Computed values

Compound & System & Theory & Remark & C-Si bond length in the transition state (breaking bond) [Å] & Magnitude of the imaginary frequency at the transition state in the rigid-slab approximation [cm^-1] & net charge on the adsorbate at the saddle point (Bader partitioning) [e] & ZPE difference between transition state and initial state [eV] \\
\hline
the reaction SiH3CH3* → CH3* + SiH3* on Si-terminated CoSi2(111) precovered with 3.4 acac per nm² & 1.49 nm² cell, acac: acetylacetonate & rev-vdW-DF2 & the layer has a lower arrangement that the search missed; the surface itself rearranges; the layer rearranges into a higher form than its reference, and a lower one may exist; the barrier may be too low, as DFT didn't follow the whole path & 2.54 & 572 & -0.32 & -0.08 \\
step Si(CH3)2(CHCH2)* → Si(CH3)2* + CH2CH* on the (001) surface of η2-CuAl (b < c < a) with Al/Cu termination & - & rev-vdW-DF2 & - & 2.87 & 113 & -0.55 & -0.04 \\
adsorbed SiClCH3 splitting into adsorbed CH3 and SiCl on tetragonal MoSi2(110) with Mo/Si termination & - & rev-vdW-DF2 & - & 2.45 & 225 & -0.57 & -0.03 \\